Simulation summary

[ωB97M-V/SMD//B3LYP-D4] Si-Si back-bond oxidation of corner Si(OH)-Si on an H-saturated Si10 cluster mimicking a (111) silicon face, by H2O2 and HF in water, microsolvated by 3 additional waters, 1 M etchant with its components preassociated, oxidation via a stepwise route (remark: this method missed its lab check): gas-phase ΔE_el part of the activation Gibbs energy at 25 °C = 48.7 kJ/mol, contribution of implicit solvation to the free energy of activation at 25 °C = 7.1 kJ/mol, vibrational zero-point term in the activation Gibbs energy at T = 25 °C = -3.6 kJ/mol, thermal correction to ΔH‡ at 25 °C (ZPE not included) = 4.5 kJ/mol, entropic contribution (−TΔS‡) to the Gibbs free energy of activation at 25 °C = 46.5 kJ/mol
[rev-vdW-DF2] TiF adsorbed on Al-terminated γ-TiAl(110) precovered with 17.5 Al per nm², surface cell area 1.37 nm²: adsorbate net charge from Bader charge analysis = 0.47 e, ΔΦ (after minus before adsorption) = 0.35 eV, top harmonic vibrational frequency of the adsorbed species = 684 cm^-1
[r²SCAN+rVV10] perovskite SrTiO3 with 1 Sr replaced by Na and 1 Ti by Nb in a supercell of 8 formula units, single SQS, zero stress, space group Cm, pseudocubic a ≤ b ≤ c (remark: not checked against measurements; the cell is polar, so this may be a frozen ferroelectric's response; omits the quantum motion that keeps real SrTiO3 non-polar; includes local shifts around the defects): ionic polarisation using formal charges = 14.3 μC/cm2
[r²SCAN+rVV10] HfO2 (polar orthorhombic Pca2₁) doped with La on 6.25% of the cation sublattice and charge-balanced by vacancies on 1.56% of O sites, film orientation (111), -1% biaxial strain, single quasi-random Hf30La2O63 supercell, lowest unconstrained path located for switching 32 formula units (remark: not checked against measurements): activation barrier for ferroelectric switching = 39.8 meV per formula unit
[LAK on r²SCAN geometries] amorphous multicomponent oxide with In, Ga and Zn cations in a mole ratio of 3:2:1, Ga atom (bonded to 5 O; 3.58 Å from the defect) at interstitial H (charge -1; as H on metal; nearest metals In at 1.8 Å, Ga at 2.0 Å, Zn at 2.0 Å, Ga at 2.8 Å and Ga at 3.1 Å) (remark: such values missed their lab check; a learned potential made the glass; usually not the lowest form at this charge): ⁷¹Ga QCC (C_Q) = 22.1 MHz
[HSE06 ΔSCF] amorphous Al2O3 film on amorphous InGaZnO4, O atom (bonded to 1 H at 1.00 Å and 3 Ga at 1.95 to 2.12 Å; bonded to the added H; 4.1 Å into the amorphous InGaZnO4 from the interface) at N on O's site with added H (charge +6; 3.7 Å into the amorphous InGaZnO4 from the interface) in a stack (remark: atoms' shifts narrowly missed their lab check; one small model of the interface; includes a wider rearrangement of the stack; an unsure alignment; atoms move off their sites): oxygen 1s binding energy minus its average over the interior of the amorphous InGaZnO4 lacking the defect = 3.56 eV
[r²SCAN] 4H-SiC (P63mc), B on Si's site next to interstitial C, in its lowest form at each charge (remark: its two charges lie on unlike sites or axes; not checked against measurements): acceptor level (0/1-) above E_v = 2.33 eV, pressure coefficient of ε(0/-1) − E_V = -5 meV/GPa, pressure coefficient of the energy separation from the (0/-1) level up to the CBM = 7 meV/GPa
[HISS] HfZrO4 (#7), substitutional C impurity at the O site, 2Hf+2Zr-coordinated O site (mean 2.19 Å), net spin polarization 0 μB in the +2 charge state and 1 μB in the +1 charge state, +2 state taken in its metastable configuration (remark: one charge is never the lowest (negative U); this method missed its lab check): double donor level (2+/1+) above E_v = 3.29 eV, double donor level (2+/1+) below E_c = 3.21 eV
[LAK on r²SCAN geometries] amorphous indium-gallium oxide (1:2 In:Ga), O atom (bonded to 1 In and 2 Ga; 2.58 Å from the defect) at interstitial H (charge -1; as a hydroxyl; nearest metals In at 2.5 Å, In at 2.5 Å, Ga at 2.5 Å, Ga at 2.6 Å and In at 2.6 Å) (remark: such values missed their lab check; a learned potential made the glass; metals trap two of the electrons, and in HSE06 such forms are almost never as stable as charge +1): nuclear quadrupole coupling constant C_Q of ¹⁷O = 4.69 MHz
[rev-vdW-DF2] reaction SiCl* → Cl* + Si* on Ru/Si-terminated CsCl-type RuSi(110) precovered with 14.4 Si per nm², surface cell area 0.97 nm² (remark: this method missed its lab check on clean surfaces' barriers; the barrier may be too high, as the path starts above the reactants' lowest state; the saddle has no imaginary mode on a rigid slab; the surface itself rearranges): transition-state destabilisation relative to the clean surface, both energies referenced to the gas (positive = less stable) = 0.67 eV
[RPBE on rescaled r²SCAN geometries] Al (Fm-3m), Cu-S pair (Cu on Al's site and S off-centre on a vacant Al site), 108-site supercell, 4.34 Å apart, on lattice sites 3.99 Å apart, sharing no host neighbours, S beside 3 Al (remark: the same calculation in r2SCAN missed its lab check on indium's pairs in Cu and Ag; may include binding to the vacancy beside S; may not be converged with the k-mesh): binding energy E_b (positive values indicate an attractive interaction) = -0.001 eV
[PBEsol at r²SCAN's lattice] wurtzite AlN (#186), substitutional Si impurity at the Al site neighboring a substitutional Zn impurity at the Al site, charge state +1, C1 symmetry: average Si–N bond length over 4 bonds to the defect Si = 1.774 Å
[ωB97M-V//r²SCAN+rVV10] silanol-terminated alpha-cristobalite SiO2 (101) surface, 4.9 OH nm⁻², all single silanols, etch step (*CH2)2(*O)SiF + HF(g) + NH3(g) → (*CH2)(*O)SiF2 + *CH3 + NH3(g) (HF breaking the Si-C back bond, with NH3 as the proton's relay; CH2 in place of two of the site's O neighbours), 1.63 nm² surface cell (remark: not checked against measurements): ΔE_r from isolated reactants to desorbed products = -0.97 eV, energy change from the separated reactants to the products as adsorbed, desorption not included = -1.17 eV, energy to desorb the gaseous product = 0.20 eV
[DD-PBE0 on HSE06 geometries] alpha-Al2O3 (#167), substitutional Cl impurity at the O site neighboring a substitutional Ge impurity at the Al site, charge -1, spin 1/2, about C1 symmetry, nucleus: Al with 6 O at 1.87 to 2.06 Å, 2.82 Å from the atom with the most spin: quadrupole coupling constant C_Q(²⁷Al) = 3.10 MHz, net spin within the atom's Voronoi cell = 0.063 electrons
[PBEsol on rescaled r²SCAN geometries] hexagonal Ru (#194), C-Cl pair, with C interstitial and Cl substituting off-center for Ru,, 96-site supercell, C–Cl distance 4.78 Å, no shared host neighbors, C coordinated by 6 Ru and Cl by 3 Ru (remark: not checked against measurements; may include binding to the vacancy beside Cl; the interaction reaches far, so further shells and periodic images may matter): binding energy E_b (positive values indicate an attractive interaction) = 0.108 eV
[binary-encounter-Bethe (BEB) theory on G0W0 levels//ωB97X-D3(BJ)] gaseous GaF3, name: gallium trifluoride (remark: not checked against measurements): total electron-impact ionization cross section at 20 eV = 0.857 Å², total electron-impact ionization cross section at 30 eV = 2.64 Å², total electron-impact ionization cross section at 50 eV = 4.73 Å², total electron-impact ionization cross section at 70 eV = 5.68 Å², total electron-impact ionization cross section at 100 eV = 6.17 Å², total electron-impact ionization cross section at 200 eV = 5.88 Å²